Computed values

[r²SCAN+rVV10] amorphous Si63Al22B10Y5 oxynitride with 22% N (remark: a learned potential made the glass): density = 2.677 g/cm³, Young's modulus = 106 GPa, mean coordination of the cations = 4.00, mean bond length = 1.717 Å, formation energy = -2.53 eV/atom
[r²SCAN with HSE06's shift] melt-quenched amorphous Ge30Se20Te50 (remark: a learned potential made the glass): refractive index at 1550 nm = 3.869
[r²SCAN+rVV10] melt-quenched amorphous Si0.63Al0.37O0.54N0.85 (remark: a learned potential made the glass): density = 2.958 g/cm³, Young's modulus = 192 GPa, mean coordination of the cations = 4.06, mean bond length = 1.761 Å, formation energy = -1.84 eV/atom
[r²SCAN+rVV10] melt-quenched amorphous SiO2-K2O-P2O5-B2O3 (molar ratio 66.7:18.7:10.7:4) (remark: a learned potential made the glass): density = 2.290 g/cm³, Young's modulus = 37.5 GPa, mean coordination of the cations = 4.75, mean bond length = 2.095 Å, formation energy = -2.73 eV/atom
[r2SCAN] melt-quenched amorphous SiO2-Al2O3 (molar ratio 75:25) (remark: a learned potential made the glass): static dielectric constant = 4.72
[r²SCAN+rVV10] melt-quenched amorphous SiO2-Al2O3-Na2O (molar ratio 78.8:10.9:10.3) (remark: a learned potential made the glass): density = 2.334 g/cm³, Young's modulus = 64.9 GPa, mean coordination of the cations = 4.30, mean bond length = 1.851 Å, formation energy = -2.95 eV/atom
[r2SCAN] melt-quenched amorphous SiO0.71N0.86 (remark: a learned potential made the glass): static dielectric constant = 6.88
[r²SCAN with HSE06's shift] melt-quenched amorphous N0.5Si0.5 (2.854 g/cc) (remark: a learned potential made the glass; this method failed a lab check: refractive index): refractive index at 633 nm = 2.472
[r²SCAN+rVV10] amorphous B37Si32Y31 oxynitride with 50% N (remark: a learned potential made the glass): density = 3.532 g/cm³, Young's modulus = 110 GPa, mean coordination of the cations = 4.37, mean bond length = 1.945 Å, formation energy = -2.16 eV/atom
[r2SCAN] melt-quenched amorphous Si0.83B0.17O0.59N0.88 (remark: a learned potential made the glass): static dielectric constant = 6.46
[r²SCAN with HSE06's shift] melt-quenched amorphous ZnO-GeO2-SnO2 (molar ratio 54:30:16) (remark: a learned potential made the glass): refractive index at 633 nm = 1.950
[r²SCAN with HSE06's shift] amorphous Zr83Nb17 oxide (remark: a learned potential made the glass): calculated Tauc gap = 4.38 eV, refractive index at 633 nm = 2.210
[r2SCAN] amorphous Si50B41P9 oxide (remark: a learned potential made the glass): static dielectric constant = 3.72
[r²SCAN with HSE06's shift] melt-quenched amorphous Te70Ge21Se9 (remark: a learned potential made the glass; this method failed a lab check: Tauc gap, between like materials): calculated Tauc gap = 0.724 eV
[r²SCAN with HSE06's shift] melt-quenched amorphous Si0.88Al0.07B0.05O0.55N0.93 (remark: a learned potential made the glass): calculated Tauc gap = 4.69 eV, refractive index at 633 nm = 1.853
[r²SCAN+rVV10] melt-quenched amorphous As44Te37Sb13Ge6 (remark: a learned potential made the glass): density = 5.422 g/cm³, Young's modulus = 24.4 GPa, mean coordination = 2.77, mean bond length = 2.650 Å, formation energy = 0.0794 eV/atom
[r²SCAN with HSE06's shift] melt-quenched amorphous TiO2-GeO2 (49 mol% GeO2, balance TiO2) (remark: a learned potential made the glass): calculated Tauc gap = 4.41 eV, refractive index at 633 nm = 2.018
[r²SCAN+rVV10] melt-quenched amorphous Bi2O3/Nb2O5-doped TiO2 (7.1 mol% Bi2O3 and 2.7 mol% Nb2O5) (remark: a learned potential made the glass): density = 4.847 g/cm³, Young's modulus = 109 GPa, mean coordination of the cations = 5.78, mean bond length = 2.006 Å, formation energy = -3.06 eV/atom
[r²SCAN+rVV10] melt-quenched amorphous SiO2-Al2O3-Y2O3 (molar ratio 66.7:23.3:10) (remark: a learned potential made the glass): density = 2.957 g/cm³, Young's modulus = 88.5 GPa, mean coordination of the cations = 4.48, mean bond length = 1.835 Å, formation energy = -3.17 eV/atom
[r²SCAN with HSE06's shift] melt-quenched amorphous Sb42Se39As19 (remark: a learned potential made the glass; this method failed a lab check: Tauc gap, between like materials): calculated Tauc gap = 0.918 eV
[r²SCAN with HSE06's shift] melt-quenched amorphous ZnO-WO3-SiO2 (molar ratio 65:20:15) (remark: a learned potential made the glass): calculated Tauc gap = 3.96 eV, refractive index at 633 nm = 1.921
[r²SCAN with HSE06's shift] melt-quenched amorphous Te64As21Si15 (remark: a learned potential made the glass): refractive index at 1550 nm = 3.552
[r2SCAN] a-Ca68Zr20Mo12 (remark: a learned potential made the glass): density = 2.643 g/cm³, mean coordination = 12.2, mean bond length = 3.661 Å, formation energy = 0.209 eV/atom
[r²SCAN+rVV10] melt-quenched amorphous S38Ge32Te30 (remark: a learned potential made the glass): density = 4.080 g/cm³, Young's modulus = 22.0 GPa, mean coordination = 2.66, mean bond length = 2.415 Å, formation energy = -0.142 eV/atom
[r2SCAN] melt-quenched amorphous ZnO-Ga2O3-WO3 (molar ratio 62.9:14.3:22.9) (remark: a learned potential made the glass): static dielectric constant = 12.0
[r²SCAN with HSE06's shift] amorphous Al61Si22Ge17 oxide (remark: a learned potential made the glass): calculated Tauc gap = 4.85 eV, refractive index at 633 nm = 1.615
[r²SCAN with HSE06's shift] melt-quenched amorphous ZrO2-Bi2O3-TiO2 (molar ratio 62.1:24.2:13.7) (remark: a learned potential made the glass): calculated Tauc gap = 3.72 eV, refractive index at 633 nm = 2.308
[r2SCAN] melt-quenched amorphous Nb2O5/Al2O3-doped HfO2 (9.6 mol% Nb2O5 and 2.8 mol% Al2O3) (remark: a learned potential made the glass): static dielectric constant = 19.7
[r²SCAN+rVV10] amorphous Si57B33P10 oxide (remark: a learned potential made the glass): density = 2.086 g/cm³, Young's modulus = 44.8 GPa, mean coordination of the cations = 3.68, mean bond length = 1.543 Å, formation energy = -2.75 eV/atom
[r²SCAN+rVV10] melt-quenched amorphous Zr0.85La0.15O1.17N0.5 (remark: a learned potential made the glass): density = 5.614 g/cm³, Young's modulus = 128 GPa, mean coordination of the cations = 6.05, mean bond length = 2.206 Å, formation energy = -3.03 eV/atom
[r²SCAN with HSE06's shift] amorphous B42Si33Y25 oxynitride with 20% N (remark: a learned potential made the glass): calculated Tauc gap = 4.70 eV, refractive index at 633 nm = 1.735
[r²SCAN with HSE06's shift] melt-quenched amorphous B2O3-Li2O-Al2O3 (molar ratio 65:27:8) (remark: a learned potential made the glass): calculated Tauc gap = 7.22 eV, refractive index at 633 nm = 1.526